Relaxed structures from a DFT study of interstitial He at the Si core of the basal 90° Shockley partial in SiC (P63mc)

They can include metastable forms and reference structures, such as a clean host or a free molecule. Learned potentials proposed many of the starting structures, and made any amorphous part.

The defect in the dipole's cell (C448HeSi448, charge +1, net moment 1 μB), relaxed in r2SCAN:
897
Lattice="19.5527 -20.1928 -1.5565 17.7566 20.1928 1.5522 0 0 12.3107" pbc="T T T"
Si 8.975 -2.386 -0.185
C 8.89 -5.503 -0.063
C 17.579 -17.964 -0.012
Si 19.373 -17.34 -0.008
C 19.455 -15.448 -0.01
Si 15.941 -14.792 -0.01
Si 21.245 -14.823 -0.011
C 15.97 -12.904 -0.011
C 21.283 -12.921 -0.013
Si 14.206 -12.272 -0.011
Si 19.513 -12.287 -0.012
Si 24.853 -12.311 -0.02
C 14.204 -10.401 -0.012
C 19.521 -10.395 -0.011
C 24.865 -10.399 -0.015
Si 12.429 -9.788 -0.013
Si 17.743 -9.765 -0.011
Si 23.084 -9.757 -0.013
Si 28.433 -9.764 -0.018
C 12.412 -7.916 -0.019
C 17.721 -7.872 -0.01
C 23.076 -7.845 -0.01
C 28.443 -7.832 -0.011
Si 8.883 -7.352 -0.035
Si 14.171 -7.281 -0.012
Si 19.489 -7.241 -0.009
Si 24.858 -7.202 -0.01
Si 30.237 -7.211 -0.019
C 14.13 -5.405 -0.009
C 19.436 -5.35 -0.008
C 24.831 -5.286 -0.005
C 30.264 -5.291 -0.025
Si 10.645 -4.886 -0.019
Si 5.41 -4.811 -0.021
Si 15.874 -4.748 -0.006
Si 21.2 -4.708 -0.009
Si 32.09 -4.702 -0.014
Si 26.62 -4.624 0.026
C 10.653 -3.056 -0.009
C 5.491 -2.925 -0.019
C 15.774 -2.857 0.001
C 21.086 -2.811 -0.011
C 32.187 -2.797 -0.017
Si 13.988 -2.254 0.003
Si 3.791 -2.238 0.011
Si 19.264 -2.198 -0.005
Si 24.643 -2.12 0.011
Si 30.419 -2.141 -0.039
C 13.786 -0.366 0.028
C 19.056 -0.312 -0.001
C 36.008 -0.304 -0.004
C 26.567 -2.682 0.084
C 4.055 -0.345 0.071
Si 5.933 0.243 0.123
Si 11.991 0.229 0.071
Si 27.136 0.564 0.381
Si 9.406 0.204 1.201
C 8.072 -3.027 1.362
Si 25.048 0.545 1.421
C 8.968 2.095 1.413
C 20.232 -17.98 1.534
C 22.12 -15.466 1.529
C 16.806 -15.432 1.528
Si 23.921 -14.851 1.521
Si 18.586 -14.807 1.528
C 13.326 -12.881 1.529
C 18.623 -12.912 1.527
C 23.953 -12.939 1.521
Si 16.857 -12.279 1.527
Si 22.179 -12.296 1.525
C 11.549 -10.409 1.527
C 16.86 -10.397 1.527
C 22.191 -10.394 1.526
C 27.54 -10.409 1.521
Si 9.773 -9.805 1.524
Si 15.085 -9.775 1.527
Si 20.409 -9.762 1.528
Si 25.761 -9.757 1.524
C 9.765 -7.942 1.511
C 15.063 -7.892 1.526
C 20.391 -7.861 1.529
C 25.763 -7.832 1.528
Si 11.53 -7.323 1.526
Si 16.824 -7.256 1.529
Si 22.167 -7.227 1.529
Si 27.55 -7.192 1.532
C 6.257 -5.455 1.516
C 11.509 -5.463 1.529
C 16.773 -5.371 1.532
C 22.119 -5.33 1.531
C 27.558 -5.268 1.543
Si 8.03 -4.876 1.457
Si 13.242 -4.786 1.53
Si 18.526 -4.726 1.532
Si 23.892 -4.679 1.532
Si 29.386 -4.658 1.528
C 2.89 -2.871 1.541
C 13.168 -2.896 1.541
C 18.413 -2.832 1.535
C 23.777 -2.781 1.534
C 29.456 -2.754 1.524
Si 6.374 -2.358 1.526
Si 11.396 -2.31 1.526
Si 16.609 -2.216 1.542
Si 21.937 -2.176 1.533
Si 33.127 -2.178 1.53
C 21.694 -0.292 1.532
C 33.363 -0.283 1.51
Si 19.89 0.33 1.541
Si 35.167 0.338 1.53
Si 29.93 0.404 1.527
C 19.724 2.221 1.543
Si 5.183 2.797 1.544
Si 10.752 2.757 1.515
Si 16.152 2.822 1.546
Si 21.464 2.869 1.542
Si 31.862 2.899 1.545
C 5.249 4.697 1.535
C 10.688 4.66 1.53
C 16.068 4.712 1.543
C 21.395 4.751 1.546
C 31.921 4.782 1.544
Si 7.057 5.307 1.508
Si 12.469 5.315 1.539
Si 17.836 5.356 1.543
Si 28.426 5.463 1.55
C 7.077 7.229 1.526
C 12.444 7.226 1.54
C 17.798 7.251 1.543
C 23.118 7.285 1.548
C 28.426 7.324 1.544
Si 10.655 7.852 1.537
Si 16.012 7.87 1.543
Si 21.34 7.89 1.545
Si 26.65 7.92 1.549
C 10.658 9.771 1.54
C 16.007 9.764 1.543
C 21.329 9.766 1.543
C 26.644 9.778 1.539
Si 14.23 10.4 1.542
Si 19.558 10.397 1.543
Si 24.867 10.386 1.54
C 14.253 12.307 1.545
C 19.572 12.287 1.544
C 24.866 12.252 1.535
Si 16.042 12.928 1.545
Si 21.348 12.9 1.542
C 16.097 14.823 1.548
C 21.39 14.781 1.543
Si 17.894 15.449 1.549
Si 27.65 -2.1 1.619
C 11.156 -0.421 1.592
C 1.344 -0.317 1.552
C 16.393 -0.331 1.559
Si 3.154 0.303 1.568
Si 14.569 0.285 1.583
C 3.353 2.194 1.551
C 14.382 2.178 1.55
C 30.084 2.292 1.559
C 24.907 2.392 1.556
Si 26.658 3.004 1.607
C 26.663 4.852 1.576
Si 23.143 5.409 1.553
C 18.006 17.346 1.555
Si 16.26 17.993 1.552
C 28.131 -0.222 1.75
C 6.746 -0.522 1.758
C 8.277 -0.527 2.471
Si 8.809 -2.357 2.905
Si 8.883 -7.338 3.045
C 8.879 -5.479 3.02
Si 10.618 -4.83 3.049
Si 24.678 -2.125 3.045
C 24.405 -0.239 3.006
C 30.804 -0.249 3.022
Si 7.942 2.719 2.971
C 7.954 4.642 3.026
C 17.574 -17.964 3.067
Si 19.368 -17.34 3.07
C 19.452 -15.448 3.067
Si 15.951 -14.779 3.068
Si 21.242 -14.822 3.066
C 15.976 -12.897 3.068
C 21.282 -12.92 3.064
Si 14.209 -12.274 3.069
Si 19.511 -12.287 3.066
Si 24.855 -12.313 3.057
C 14.207 -10.403 3.067
C 19.52 -10.395 3.067
C 24.867 -10.4 3.062
Si 12.432 -9.793 3.065
Si 17.742 -9.766 3.067
Si 23.084 -9.758 3.065
Si 28.433 -9.763 3.062
C 12.418 -7.926 3.06
C 17.72 -7.874 3.068
C 23.076 -7.846 3.067
C 28.443 -7.832 3.071
Si 14.173 -7.282 3.063
Si 19.489 -7.242 3.068
Si 24.858 -7.203 3.067
Si 30.236 -7.21 3.072
C 14.133 -5.406 3.064
C 19.435 -5.352 3.071
C 24.831 -5.29 3.068
C 30.263 -5.289 3.079
Si 5.41 -4.817 3.065
Si 15.873 -4.746 3.071
Si 21.199 -4.71 3.07
Si 32.089 -4.7 3.072
Si 26.621 -4.629 3.073
C 5.497 -2.94 3.073
C 10.576 -2.936 3.056
C 15.77 -2.853 3.078
C 21.081 -2.815 3.071
C 32.182 -2.801 3.076
C 26.568 -2.692 3.08
Si 3.787 -2.248 3.08
Si 13.979 -2.247 3.085
Si 19.262 -2.2 3.075
Si 30.411 -2.118 3.067
C 13.7 -0.366 3.14
C 3.972 -0.349 3.11
C 19.05 -0.315 3.075
C 36.003 -0.302 3.078
Si 5.767 0.241 3.146
Si 0.507 0.322 3.095
Si 17.246 0.312 3.087
Si 22.545 0.363 3.053
Si 32.563 0.366 3.057
C 6.068 2.131 3.067
C 11.662 2.12 3.086
C 17.071 2.205 3.083
C 22.352 2.249 3.083
C 32.709 2.257 3.079
Si 2.489 2.831 3.093
Si 13.452 2.782 3.09
Si 18.823 2.845 3.08
Si 24.064 2.938 3.105
Si 34.488 2.874 3.078
Si 29.278 3.005 3.094
C 13.377 4.681 3.08
C 18.741 4.731 3.082
C 24.029 4.805 3.103
C 29.299 4.853 3.084
Si 9.759 5.278 3.064
Si 15.156 5.335 3.082
Si 20.498 5.377 3.084
Si 31.071 5.44 3.083
Si 25.78 5.452 3.109
C 9.758 7.207 3.074
C 15.122 7.239 3.082
C 20.463 7.264 3.083
C 25.769 7.314 3.092
Si 7.978 7.861 3.068
Si 13.333 7.859 3.081
Si 18.682 7.879 3.082
Si 23.993 7.908 3.087
Si 29.311 7.923 3.083
C 13.333 9.766 3.082
C 18.672 9.766 3.082
C 23.983 9.772 3.08
Si 11.554 10.416 3.08
Si 16.899 10.399 3.082
Si 22.211 10.393 3.081
C 11.57 12.341 3.083
C 16.92 12.297 3.083
C 22.217 12.272 3.08
Si 13.369 12.946 3.083
Si 18.701 12.918 3.083
Si 23.991 12.87 3.074
C 13.415 14.848 3.085
C 18.755 14.808 3.086
Si 20.541 15.428 3.084
Si 15.226 15.464 3.087
C 15.333 17.364 3.09
Si 18.914 17.979 3.095
Si 11.82 0.22 3.187
C 27.525 2.384 3.153
Si 27.863 0.578 3.447
Si 8.34 0.214 4.293
C 8.058 -3.006 4.496
Si 29.98 0.545 4.489
C 8.796 2.081 4.502
C 20.229 -17.978 4.608
Si 22.038 -17.359 4.611
C 22.119 -15.464 4.604
C 16.804 -15.434 4.607
Si 18.585 -14.808 4.607
Si 23.92 -14.85 4.596
C 13.322 -12.888 4.608
C 18.623 -12.913 4.606
C 23.953 -12.938 4.596
Si 16.857 -12.279 4.607
Si 22.179 -12.296 4.602
C 11.55 -10.409 4.604
C 16.859 -10.397 4.607
C 22.191 -10.395 4.604
C 27.539 -10.411 4.598
Si 9.773 -9.806 4.599
Si 15.084 -9.773 4.605
Si 20.409 -9.761 4.605
Si 25.761 -9.757 4.602
C 9.766 -7.944 4.584
C 15.062 -7.89 4.604
C 20.393 -7.86 4.607
C 25.761 -7.831 4.606
Si 11.528 -7.321 4.59
Si 16.823 -7.256 4.607
Si 22.169 -7.225 4.606
Si 27.545 -7.185 4.61
C 6.258 -5.462 4.597
C 11.508 -5.457 4.582
C 16.772 -5.371 4.609
C 22.125 -5.325 4.608
C 27.535 -5.247 4.622
Si 8.021 -4.867 4.556
Si 13.248 -4.797 4.604
Si 18.525 -4.727 4.61
Si 23.902 -4.673 4.606
Si 29.34 -4.612 4.605
C 2.892 -2.865 4.621
C 13.182 -2.917 4.613
C 18.411 -2.834 4.613
C 23.81 -2.766 4.6
C 29.336 -2.632 4.6
Si 11.415 -2.364 4.626
Si 6.378 -2.298 4.609
Si 16.61 -2.217 4.617
Si 21.948 -2.176 4.604
Si 33.129 -2.177 4.608
C 1.359 -0.317 4.642
C 16.406 -0.331 4.624
C 21.7 -0.293 4.586
C 33.357 -0.283 4.608
Si 14.594 0.287 4.641
Si 19.89 0.33 4.606
Si 35.162 0.338 4.618
Si 25.114 0.395 4.597
C 3.367 2.189 4.635
C 14.398 2.18 4.623
C 19.72 2.221 4.619
C 24.957 2.288 4.633
C 30.139 2.391 4.624
Si 10.683 2.684 4.598
Si 5.203 2.782 4.628
Si 16.16 2.825 4.621
Si 21.459 2.869 4.619
Si 31.894 2.94 4.62
C 10.655 4.619 4.61
C 5.256 4.687 4.615
C 16.072 4.714 4.62
C 21.393 4.752 4.623
C 31.94 4.809 4.62
Si 7.064 5.293 4.587
Si 12.452 5.295 4.616
Si 17.839 5.358 4.62
Si 23.138 5.421 4.629
Si 28.425 5.453 4.633
C 7.08 7.221 4.603
C 12.436 7.215 4.617
C 17.8 7.252 4.621
C 23.115 7.292 4.626
C 28.426 7.318 4.624
Si 10.652 7.853 4.613
Si 16.013 7.87 4.62
Si 21.338 7.893 4.623
Si 26.651 7.919 4.628
C 10.658 9.772 4.617
C 16.008 9.765 4.62
C 21.327 9.768 4.62
C 26.644 9.776 4.617
Si 14.231 10.402 4.62
Si 19.557 10.397 4.621
Si 24.868 10.387 4.618
C 14.253 12.31 4.622
C 19.572 12.287 4.622
C 24.867 12.256 4.612
Si 16.042 12.929 4.622
Si 21.347 12.899 4.62
C 16.097 14.824 4.625
C 21.389 14.779 4.621
Si 17.894 15.45 4.626
C 18.006 17.349 4.633
Si 16.257 17.993 4.631
Si 27.384 -2.073 4.668
C 6.594 -0.402 4.688
Si 3.181 0.298 4.668
Si 26.665 2.984 4.677
C 26.661 4.838 4.651
C 11.025 -0.534 4.836
C 26.89 -0.234 4.79
C 9.483 -0.554 5.513
Si 8.975 -2.386 5.97
C 17.577 -17.965 6.143
Si 19.372 -17.341 6.147
C 19.454 -15.449 6.146
Si 15.941 -14.793 6.145
Si 21.244 -14.823 6.144
C 15.97 -12.904 6.145
C 21.283 -12.921 6.142
Si 14.206 -12.273 6.145
Si 19.513 -12.287 6.144
Si 24.853 -12.312 6.135
C 14.204 -10.401 6.144
C 19.521 -10.396 6.144
C 24.865 -10.399 6.14
Si 12.429 -9.788 6.142
Si 17.743 -9.765 6.145
Si 23.084 -9.758 6.143
Si 28.434 -9.765 6.138
C 12.412 -7.916 6.137
C 17.72 -7.872 6.145
C 23.076 -7.845 6.145
C 28.443 -7.834 6.144
Si 8.883 -7.351 6.121
Si 14.171 -7.281 6.144
Si 19.489 -7.242 6.146
Si 24.857 -7.203 6.145
Si 30.236 -7.212 6.135
C 8.89 -5.503 6.092
C 14.13 -5.405 6.147
C 19.436 -5.351 6.147
C 30.261 -5.291 6.13
Si 10.645 -4.886 6.136
Si 5.41 -4.811 6.134
Si 15.874 -4.748 6.149
Si 21.199 -4.709 6.146
Si 32.083 -4.694 6.141
C 10.653 -3.056 6.146
C 5.492 -2.926 6.137
C 21.084 -2.812 6.144
C 32.163 -2.785 6.137
Si 19.263 -2.199 6.15
Si 30.376 -2.116 6.123
C 24.253 -0.259 6.108
C 30.641 -0.22 6.083
Si 22.49 0.358 6.135
Si 32.503 0.373 6.127
C 11.689 2.121 6.142
Si 7.953 2.723 6.09
C 7.958 4.645 6.125
Si 9.759 5.281 6.144
Si 7.978 7.861 6.145
C 24.829 -5.288 6.15
Si 26.619 -4.627 6.181
C 15.774 -2.857 6.156
C 26.565 -2.688 6.239
Si 13.988 -2.254 6.159
Si 3.792 -2.238 6.166
Si 24.646 -2.125 6.166
C 13.785 -0.366 6.183
C 4.055 -0.345 6.227
C 19.055 -0.313 6.153
C 36.007 -0.304 6.151
Si 11.991 0.229 6.226
Si 0.5 0.323 6.168
Si 17.238 0.312 6.166
C 6.099 2.14 6.184
C 17.068 2.204 6.163
C 22.347 2.248 6.155
C 32.698 2.257 6.157
C 27.514 2.356 6.227
Si 13.465 2.794 6.153
Si 18.822 2.843 6.16
Si 24.064 2.939 6.155
Si 34.484 2.87 6.159
Si 29.271 2.955 6.178
C 13.382 4.688 6.155
C 18.74 4.73 6.16
C 24.028 4.804 6.162
C 29.293 4.822 6.17
Si 15.159 5.338 6.157
Si 20.498 5.376 6.162
Si 25.781 5.448 6.183
Si 31.065 5.429 6.161
C 9.759 7.21 6.151
C 15.124 7.24 6.158
C 20.463 7.263 6.161
C 25.769 7.312 6.169
Si 13.334 7.858 6.155
Si 18.682 7.879 6.16
Si 23.993 7.907 6.164
Si 29.311 7.923 6.161
C 13.334 9.764 6.157
C 18.672 9.766 6.16
C 23.984 9.771 6.158
Si 11.556 10.411 6.157
Si 16.899 10.399 6.16
Si 22.211 10.392 6.159
C 11.575 12.331 6.16
C 16.919 12.298 6.161
C 22.218 12.271 6.158
Si 13.37 12.945 6.162
Si 18.701 12.919 6.161
Si 23.992 12.867 6.153
C 13.418 14.847 6.165
C 18.755 14.809 6.164
Si 20.541 15.43 6.163
Si 15.227 15.464 6.165
C 15.335 17.364 6.168
Si 18.916 17.98 6.175
Si 5.934 0.243 6.278
Si 27.184 0.545 6.512
Si 9.406 0.204 7.357
C 8.073 -3.027 7.518
Si 8.03 -4.876 7.612
Si 25.059 0.538 7.581
C 8.968 2.095 7.568
C 20.231 -17.98 7.689
C 22.119 -15.466 7.684
C 16.805 -15.432 7.684
Si 23.921 -14.851 7.677
Si 18.586 -14.807 7.683
C 13.325 -12.883 7.684
C 18.623 -12.912 7.682
C 23.953 -12.939 7.676
Si 16.857 -12.28 7.682
Si 22.179 -12.296 7.68
C 11.549 -10.41 7.682
C 16.86 -10.397 7.682
C 22.191 -10.395 7.682
C 27.54 -10.41 7.676
Si 9.773 -9.805 7.679
Si 15.085 -9.775 7.683
Si 20.408 -9.762 7.683
Si 25.76 -9.758 7.679
C 9.765 -7.942 7.667
C 15.063 -7.893 7.681
C 20.391 -7.862 7.685
C 25.762 -7.834 7.683
Si 11.53 -7.323 7.681
Si 16.824 -7.256 7.684
Si 22.166 -7.228 7.684
Si 27.549 -7.196 7.687
C 6.257 -5.455 7.671
C 11.509 -5.463 7.684
C 16.772 -5.371 7.687
C 22.118 -5.332 7.686
C 27.557 -5.273 7.697
Si 13.242 -4.786 7.685
Si 18.526 -4.726 7.687
Si 23.889 -4.681 7.686
Si 29.385 -4.666 7.683
C 2.89 -2.871 7.696
C 13.168 -2.896 7.697
C 18.413 -2.833 7.69
C 23.772 -2.783 7.686
C 29.452 -2.763 7.681
Si 6.374 -2.358 7.681
Si 11.396 -2.31 7.681
Si 16.609 -2.216 7.697
Si 21.934 -2.178 7.686
Si 33.119 -2.179 7.681
Si 27.657 -2.107 7.75
C 11.156 -0.421 7.747
C 1.345 -0.317 7.706
C 16.392 -0.331 7.714
C 21.693 -0.293 7.684
C 33.354 -0.283 7.661
Si 3.154 0.303 7.723
Si 14.569 0.285 7.739
Si 19.889 0.33 7.695
Si 35.164 0.338 7.683
Si 29.928 0.401 7.674
C 3.353 2.194 7.706
C 14.382 2.178 7.705
C 19.724 2.221 7.698
C 30.083 2.289 7.714
C 24.914 2.384 7.71
Si 5.183 2.797 7.699
Si 10.752 2.757 7.67
Si 16.152 2.822 7.701
Si 21.464 2.87 7.697
Si 31.861 2.898 7.7
C 5.248 4.697 7.69
C 10.688 4.659 7.686
C 16.067 4.712 7.698
C 21.395 4.751 7.701
C 26.665 4.846 7.73
C 31.92 4.78 7.7
Si 7.057 5.307 7.663
Si 12.469 5.315 7.694
Si 17.836 5.356 7.698
Si 23.143 5.408 7.707
Si 28.426 5.462 7.705
C 7.077 7.229 7.681
C 12.444 7.226 7.695
C 17.798 7.251 7.698
C 23.118 7.284 7.703
C 28.426 7.323 7.699
Si 10.655 7.852 7.692
Si 16.012 7.87 7.698
Si 21.34 7.89 7.7
Si 26.651 7.92 7.704
C 10.658 9.77 7.695
C 16.007 9.764 7.698
C 21.329 9.766 7.698
C 26.644 9.778 7.694
Si 14.23 10.4 7.697
Si 19.558 10.397 7.698
Si 24.867 10.386 7.696
C 14.253 12.308 7.699
C 19.573 12.287 7.699
C 24.866 12.252 7.69
Si 16.042 12.928 7.7
Si 21.348 12.9 7.697
C 16.097 14.824 7.703
C 21.39 14.781 7.698
Si 17.894 15.449 7.704
C 18.005 17.347 7.71
Si 16.258 17.993 7.707
Si 26.664 2.997 7.759
C 6.746 -0.522 7.914
C 28.15 -0.244 7.878
C 8.278 -0.527 8.627
Si 8.809 -2.357 9.061
Si 7.942 2.719 9.127
C 17.574 -17.964 9.222
Si 19.369 -17.34 9.225
C 19.452 -15.448 9.223
Si 15.951 -14.78 9.224
Si 21.242 -14.822 9.221
C 15.976 -12.897 9.223
C 21.282 -12.92 9.22
Si 14.209 -12.275 9.224
Si 19.512 -12.287 9.222
Si 24.855 -12.313 9.213
C 14.207 -10.404 9.222
C 19.52 -10.395 9.222
C 24.867 -10.4 9.218
Si 12.432 -9.793 9.22
Si 17.742 -9.766 9.222
Si 23.084 -9.759 9.22
Si 28.433 -9.764 9.218
C 12.418 -7.926 9.215
C 17.72 -7.874 9.223
C 23.076 -7.847 9.222
C 28.443 -7.834 9.226
Si 8.883 -7.338 9.201
Si 14.173 -7.282 9.219
Si 19.488 -7.242 9.224
Si 24.857 -7.205 9.222
Si 30.237 -7.215 9.225
C 8.879 -5.479 9.175
C 14.133 -5.406 9.22
C 19.435 -5.352 9.226
C 24.829 -5.293 9.222
C 30.267 -5.3 9.23
Si 5.41 -4.817 9.22
Si 10.618 -4.83 9.205
Si 15.874 -4.746 9.226
Si 21.198 -4.71 9.225
Si 32.091 -4.704 9.225
Si 26.618 -4.635 9.223
C 5.497 -2.94 9.228
C 10.576 -2.936 9.211
C 15.771 -2.853 9.233
C 21.08 -2.815 9.226
C 32.186 -2.804 9.23
C 26.556 -2.699 9.212
Si 3.786 -2.248 9.236
Si 13.979 -2.247 9.241
Si 19.261 -2.2 9.23
Si 24.67 -2.126 9.195
Si 30.411 -2.132 9.219
C 19.048 -0.315 9.229
C 30.799 -0.255 9.17
C 36.002 -0.303 9.231
C 24.396 -0.24 9.157
Si 0.507 0.322 9.249
Si 17.245 0.312 9.242
Si 22.539 0.363 9.205
Si 32.564 0.366 9.211
C 6.068 2.131 9.222
C 11.662 2.12 9.241
C 17.07 2.205 9.238
C 22.352 2.248 9.237
C 32.707 2.256 9.234
Si 2.489 2.831 9.248
Si 13.452 2.782 9.245
Si 18.822 2.845 9.235
Si 34.488 2.873 9.234
Si 29.279 3.001 9.248
C 7.954 4.641 9.181
C 13.377 4.681 9.236
C 18.74 4.731 9.237
C 29.299 4.849 9.24
Si 9.759 5.278 9.22
Si 15.156 5.335 9.238
Si 20.498 5.377 9.239
Si 31.071 5.439 9.238
C 9.758 7.207 9.229
C 15.122 7.238 9.237
C 20.463 7.264 9.238
C 25.769 7.313 9.247
Si 7.978 7.861 9.224
Si 13.333 7.859 9.236
Si 18.682 7.879 9.237
Si 23.993 7.907 9.242
Si 29.311 7.922 9.239
C 13.333 9.765 9.237
C 18.672 9.766 9.237
C 23.983 9.771 9.235
Si 11.554 10.415 9.234
Si 16.899 10.399 9.237
Si 22.211 10.392 9.236
C 11.57 12.339 9.236
C 16.92 12.297 9.238
C 22.217 12.271 9.235
Si 13.368 12.947 9.237
Si 18.701 12.918 9.239
Si 23.991 12.87 9.229
C 13.414 14.849 9.237
C 18.755 14.808 9.241
Si 20.541 15.428 9.239
Si 15.225 15.465 9.24
C 15.329 17.365 9.242
Si 18.914 17.979 9.249
C 13.7 -0.366 9.295
C 3.972 -0.35 9.265
Si 5.767 0.241 9.302
Si 11.82 0.22 9.343
C 27.528 2.373 9.308
Si 24.065 2.936 9.259
C 24.029 4.803 9.256
Si 25.78 5.45 9.263
Si 27.858 0.565 9.601
Si 8.34 0.214 10.448
Si 30.003 0.543 10.648
C 9.766 -7.944 10.739
Si 11.528 -7.321 10.745
C 11.508 -5.457 10.737
Si 8.021 -4.867 10.711
C 8.058 -3.006 10.651
C 29.355 -2.667 10.738
C 21.694 -0.293 10.739
Si 25.099 0.397 10.747
C 8.796 2.081 10.658
Si 7.064 5.293 10.743
C 20.23 -17.978 10.763
Si 22.039 -17.359 10.766
C 22.119 -15.464 10.759
C 16.805 -15.433 10.762
Si 18.586 -14.807 10.763
Si 23.92 -14.85 10.752
C 13.322 -12.888 10.763
C 18.623 -12.912 10.761
C 23.953 -12.938 10.752
Si 16.857 -12.279 10.763
Si 22.179 -12.296 10.757
C 11.55 -10.409 10.759
C 16.86 -10.397 10.762
C 22.191 -10.394 10.759
C 27.539 -10.411 10.754
Si 9.773 -9.806 10.754
Si 15.084 -9.773 10.761
Si 20.409 -9.761 10.761
Si 25.761 -9.757 10.757
C 15.062 -7.89 10.76
C 20.393 -7.86 10.762
C 25.761 -7.832 10.761
Si 16.824 -7.255 10.762
Si 22.169 -7.225 10.762
Si 27.545 -7.184 10.765
C 6.258 -5.461 10.752
C 16.772 -5.37 10.765
C 22.125 -5.325 10.763
C 27.536 -5.246 10.775
Si 13.248 -4.797 10.759
Si 18.525 -4.727 10.765
Si 23.902 -4.673 10.761
Si 29.347 -4.62 10.752
C 2.892 -2.865 10.776
C 13.182 -2.917 10.769
C 18.412 -2.833 10.768
C 23.809 -2.766 10.754
Si 11.415 -2.364 10.781
Si 6.377 -2.298 10.764
Si 16.61 -2.217 10.772
Si 21.947 -2.175 10.759
Si 33.137 -2.179 10.759
Si 27.355 -2.094 10.793
C 6.594 -0.402 10.843
C 1.359 -0.317 10.797
C 16.406 -0.331 10.78
C 33.36 -0.284 10.761
Si 3.181 0.298 10.823
Si 14.595 0.287 10.796
Si 19.887 0.33 10.76
Si 35.164 0.338 10.771
C 3.367 2.189 10.79
C 14.398 2.18 10.778
C 19.719 2.221 10.773
C 24.952 2.29 10.788
C 30.138 2.388 10.78
Si 10.683 2.684 10.754
Si 5.203 2.782 10.783
Si 16.16 2.825 10.776
Si 21.458 2.869 10.774
Si 31.896 2.94 10.777
Si 26.662 2.98 10.831
C 10.655 4.619 10.765
C 5.256 4.687 10.77
C 16.072 4.714 10.775
C 21.392 4.753 10.777
C 26.661 4.836 10.804
C 31.939 4.808 10.776
Si 12.452 5.295 10.771
Si 17.839 5.358 10.776
Si 23.137 5.421 10.783
Si 28.425 5.451 10.788
C 7.08 7.221 10.759
C 12.436 7.215 10.772
C 17.8 7.252 10.776
C 23.115 7.292 10.78
C 28.426 7.316 10.779
Si 10.653 7.852 10.769
Si 16.014 7.87 10.775
Si 21.338 7.893 10.778
Si 26.651 7.918 10.782
C 10.658 9.771 10.772
C 16.008 9.765 10.775
C 21.327 9.768 10.775
C 26.644 9.776 10.772
Si 14.231 10.402 10.774
Si 19.557 10.397 10.776
Si 24.868 10.387 10.773
C 14.252 12.31 10.775
C 19.572 12.287 10.777
C 24.867 12.256 10.767
Si 16.042 12.929 10.777
Si 21.347 12.899 10.775
C 16.097 14.824 10.778
C 21.389 14.779 10.776
Si 17.894 15.45 10.78
C 18.006 17.349 10.787
Si 16.257 17.993 10.783
C 26.862 -0.231 10.933
C 11.025 -0.534 10.991
C 9.483 -0.554 11.668
He 28.637 -1.004 12.103
C 30.679 -0.221 12.244
Si 7.953 2.723 12.246
C 24.239 -0.258 12.262
Si 0.501 0.324 12.323
Si 17.239 0.312 12.322
Si 22.484 0.357 12.288
Si 32.516 0.375 12.287
C 6.099 2.14 12.339
C 11.689 2.121 12.297
C 17.068 2.204 12.318
C 22.344 2.248 12.309
C 32.702 2.259 12.313
Si 13.465 2.794 12.308
Si 18.822 2.843 12.315
Si 24.059 2.942 12.31
Si 34.486 2.872 12.315
Si 29.266 2.953 12.336
C 7.958 4.645 12.28
C 13.382 4.688 12.311
C 18.74 4.73 12.315
C 24.027 4.806 12.316
C 29.292 4.821 12.325
Si 9.759 5.282 12.299
Si 15.159 5.338 12.312
Si 20.498 5.376 12.317
Si 25.78 5.448 12.337
Si 31.064 5.429 12.317
C 9.759 7.21 12.306
C 15.124 7.24 12.313
C 20.463 7.263 12.317
C 25.769 7.312 12.323
Si 7.978 7.861 12.301
Si 13.334 7.858 12.31
Si 18.682 7.879 12.316
Si 23.993 7.907 12.319
Si 29.311 7.923 12.316
C 13.334 9.764 12.312
C 18.672 9.766 12.315
C 23.984 9.771 12.313
Si 11.556 10.411 12.312
Si 16.899 10.399 12.315
Si 22.211 10.392 12.314
C 11.576 12.329 12.315
C 16.919 12.298 12.316
C 22.217 12.271 12.313
Si 13.371 12.943 12.316
Si 18.701 12.919 12.316
Si 23.991 12.867 12.308
C 13.421 14.844 12.318
C 18.754 14.809 12.319
Si 20.541 15.43 12.318
Si 15.229 15.463 12.319
C 15.34 17.363 12.322
Si 18.915 17.98 12.33
C 27.507 2.362 12.385
